Calculated properties

rutile vanadium dioxide (P4_2/mnm, No. 136), at 3 GPa by GGA-PBEsol (remark: doubtful: it includes the strain energy of another functional's geometry) -> relative enthalpy (anatase = 0) -64.04 meV atom⁻¹